DFT results

Formula  Space group  Functional  Screened Coulomb interaction parameter μ
Zr2UC3  No. 71  a calculation of the electrons' pair interaction (RPA screening on LDA's bands)  0.33